Calculations on GaLiO₆Sn₂ [No. 146] with HSE06 yield a calculated bandgap of 3.85 eV.
With HSE06, we obtain for strontium orthosilicate [No. 11] (under an applied pressure of 4 GPa) a calculated bandgap of 6.60 eV.